DFT results

| Compound | Symmetry | System | Functional | Result |
|---|---|---|---|---|
| Na5SbF2 | P4/mmm | at 12 GPa | PBE+D3(BJ) | electronic density of states near the Fermi level (within about 0.2 eV) 0.255 states/eV per atom |
| trigonal ordered NbS1.5Se0.5 | P3m1 | - | LDA (VWN) | electronic density of states near the Fermi level (within about 0.2 eV) 0.886 states/eV per atom |
| Al3B3N4Sb2 | P3m1 | - | rev-vdW-DF2 | calculated band-gap energy 0.00 eV |
| LaYO3 | C2/m | -3% biaxial strain in the (001) plane, other dimensions held | PW91 | conduction-band effective mass 1.30 m_0 |